{"formula": "Co1 Ir1 Rh1 V1", "sg": "Pmmm", "xc": "r2SCAN", "longest distance from Co to its first shell of neighbours [Å]": 2.654}
{"formula": "Co3 Ni4 Pd1", "sg": "C2/m", "case": "at 5 GPa", "xc": "PBEsol", "longest distance from Co to its first shell of neighbours [Å]": 2.605, "change in volume [%]": -2.079}
{"formula": "Co1 Mn1 Ni6", "sg": "Pmm2", "case": "+1.5% uniaxial strain along [001]", "xc": "PBEsol", "longest distance from Co to its first shell of neighbours [Å]": 2.490, "mean transverse strain [%]": -0.423}
{"formula": "Co2 Fe1 Mn3 Ni6", "sg": "Pmm2", "case": "+2% biaxial strain in the (001) plane", "xc": "PBEsol", "longest distance from Co to its first shell of neighbours [Å]": 2.526, "strain normal to the (001) plane [%]": -0.863}
{"formula": "Co2 Mn3 Ni7", "sg": "Pmmm", "case": "-1.5% uniaxial strain along [100]", "xc": "PBEsol", "longest distance from Co to its first shell of neighbours [Å]": 2.494, "mean transverse strain [%]": 0.565}
{"formula": "Co1 Fe2 Ni5", "sg": "Pmmm", "case": "+1.2% uniaxial strain along [001]", "xc": "PBEsol", "longest distance from Co to its first shell of neighbours [Å]": 2.479, "mean transverse strain [%]": -0.422}
{"formula": "Co2 Ga3 In1 Y4", "sg": "Cm", "case": "+1.5% uniaxial strain along [010]", "xc": "r2SCAN", "longest distance from Co to its first shell of neighbours [Å]": 3.125}
{"formula": "Co1 Ir5 Ta2", "sg": "Amm2", "xc": "r2SCAN", "longest distance from Co to its first shell of neighbours [Å]": 2.806}
{"formula": "Co1 Fe1 Mn1 Pt1", "sg": "Imm2", "case": "-1.2% uniaxial strain along [100]", "xc": "PBEsol", "longest distance from Co to its first shell of neighbours [Å]": 2.621, "mean transverse strain [%]": 0.416}
{"formula": "Co7 Nb2", "sg": "C2/m", "case": "+1.6% biaxial strain in the (100) plane", "xc": "PBEsol", "longest distance from Co to its first shell of neighbours [Å]": 2.792, "strain normal to the (100) plane [%]": -2.569}
{"formula": "Co6 Ni1 Ti5", "sg": "Immm", "xc": "r2SCAN", "longest distance from Co to its first shell of neighbours [Å]": 2.914}
{"formula": "W2CoIr", "sg": "Pmma", "xc": "r2SCAN", "longest distance from Co to its first shell of neighbours [Å]": 2.750}
{"formula": "Co3 Fe3 Mn1", "sg": "Fmm2", "xc": "r2SCAN", "longest distance from Co to its first shell of neighbours [Å]": 2.494}
{"formula": "Co1 Ni2 Se4", "sg": "C2/m", "case": "+1% biaxial strain in the (010) plane", "xc": "r2SCAN", "longest distance from Co to its first shell of neighbours [Å]": 2.788, "strain normal to the (010) plane [%]": -0.878}
{"formula": "Co1 Cu8 Ti7", "sg": "Pmm2", "xc": "r2SCAN", "longest distance from Co to its first shell of neighbours [Å]": 3.098}
{"formula": "Co6 Rh1", "sg": "C2/m", "case": "+1.5% biaxial strain in the (001) plane", "xc": "r2SCAN", "longest distance from Co to its first shell of neighbours [Å]": 2.595, "strain normal to the (001) plane [%]": -0.901}
{"formula": "Co2 Ni1 Rh1", "sg": "Pmm2", "xc": "PBEsol", "longest distance from Co to its first shell of neighbours [Å]": 2.616}
{"formula": "Co1 Sc1 Zn1", "sg": "Imma", "case": "-1% biaxial strain in the (100) plane", "xc": "r2SCAN", "longest distance from Co to its first shell of neighbours [Å]": 2.987, "strain normal to the (100) plane [%]": 1.054}
{"formula": "Co1 Mo1 Ni2 Si4 W1", "sg": "C2", "case": "at 12 GPa", "xc": "r2SCAN", "longest distance from Co to its first shell of neighbours [Å]": 2.502, "change in volume [%]": -5.314}
{"formula": "Co1 Sc1 Si2 Ti1", "sg": "C2/m", "case": "+3% biaxial strain in the (100) plane", "xc": "r2SCAN", "longest distance from Co to its first shell of neighbours [Å]": 2.352, "strain normal to the (100) plane [%]": -1.919}
{"formula": "Fe8Co3Pt2Ni3", "sg": "Amm2", "case": "+0.8% biaxial strain in the (100) plane", "xc": "PBEsol", "longest distance from Co to its first shell of neighbours [Å]": 2.586, "strain normal to the (100) plane [%]": -0.663}
{"formula": "Ag2 Co1 La4", "sg": "C2/m", "case": "at 4 GPa", "xc": "PBEsol", "longest distance from Co to its first shell of neighbours [Å]": 2.521, "change in volume [%]": -10.59}
{"formula": "Ca2 Co1 Ni3", "sg": "C2/m", "case": "+1.2% uniaxial strain along [010]", "xc": "PBEsol", "longest distance from Co to its first shell of neighbours [Å]": 2.484, "mean transverse strain [%]": -0.313}
{"formula": "Co1 Mn2 Si3", "sg": "Cmmm", "case": "+4.5% uniaxial strain along [100]", "xc": "r2SCAN", "longest distance from Co to its first shell of neighbours [Å]": 2.578, "mean transverse strain [%]": -1.044}